Meep, on r2SCAN+U with the gap of HSE06 predicts that α-cobalt metavanadate (C2/m) (gap: HSE06, wavelength: 285, period: 115, width: 34, height: 172) has a wire grid polariser extinction ratio (ER) at 285 nm of 28.4 dB and a wire grid polariser transmission at 285 nm of 39 %.